Computed values

crystal; system; theory; lowest unoccupied energy level of the slab relative to vacuum after the reaction step and removal of any gaseous product [eV]
α-cristobalite SiO₂(101) with 4.9 OCH₃ per nm²; etch step (*O)3Si(OCH3) + HF(g) → (*O)3SiF + CH3OH(g) (HF replacing OCH3), lateral cell size: 1.63 nm²; HSE06-D3(BJ)//r2SCAN+rVV10; -0.60